AuBiOS (space group Cmme) by MACE-MPA-0 (machine-learned potential) (remark: without LO-TO splitting) → highest-frequency Γ mode without LO–TO splitting 404 cm^-1
CdLi<sub>2</sub>GeBr<sub>6</sub> (space group R3) by r²SCAN (remark: without LO-TO splitting) → highest-frequency Γ mode without LO–TO splitting 240 cm^-1
Cd<sub>2</sub>PbSe<sub>2</sub>S (space group Cm) by MS1 → average volume per atom 31 Å³/atom
Zr<sub>3</sub>Si<sub>4</sub>C<sub>7</sub> (space group R3m) by AM05 → calculated energy gap 0.7 eV
AlLa<sub>2</sub>SrO (space group P4/mmm) by GGA-PBEsol (remark: without LO-TO splitting) → highest-frequency Γ mode without LO–TO splitting 349 cm^-1
BiSbSTe<sub>2</sub> (space group Cm), -1% uniaxial strain along [010] by rVV10 (remark: without LO-TO splitting) → highest-frequency Γ mode without LO–TO splitting 203 cm^-1
Pd<sub>2</sub>YLa (space group P4/mmm) by optPBE-vdW → formation energy from the elements -0.9 eV/atom
BiInRb<sub>2</sub>I<sub>6</sub> (space group R-3), -3.6% biaxial strain in the (11-20) plane by PET-MAD-S 1.6 (machine-learned potential) → E(ε) − E(0) 3.427 meV per atom, mean in-plane stress (negative in compression) -0.654 GPa
LaGd2In3 (space group P4/mmm) by r²SCAN → net magnetic moment μ 2.5 μ_B/atom
La<sub>6</sub>Sb<sub>3</sub>Se<sub>2</sub>S (space group C2/m), -1.5% uniaxial strain along [010] by CHGNet 0.3.0 (machine-learned potential) → average volume per atom 31 Å³/atom
CrAg<sub>2</sub>O<sub>2</sub> (space group P-3m1) by r2SCAN+rVV10 → net magnetic moment μ 0.6 μ_B/atom
Al<sub>2</sub>BP<sub>3</sub> (space group P3m1), at 6 GPa by WC → calculated energy gap 0.7 eV
Al8NP7 (space group P-4m2) by PET-MAD-S 1.6 (machine-learned potential) → bulk elastic modulus 91 GPa
AlLiSi (space group F-43m) by PBE0 → calculated energy gap 1.1 eV
ZnRuLa (space group P-6m2) by LDA → average volume per atom 20 Å³/atom
AuCuZr<sub>8</sub>Hf<sub>2</sub> (space group I4/mmm) by r2SCAN+SOC → average DOS within approximately ±0.4 eV of the Fermi level 1.063 states/eV per atom, enthalpy of mixing ΔH<sub>mix</sub> from the P4/mmm end members HfZr<sub>4</sub>Cu and HfZr<sub>4</sub>Au 2.542 meV per atom